Computed values

We ran HSE06 on SiO₂ (silica) in No. 12 and found that its shortest distance from Si to another atom is 1.760 Å.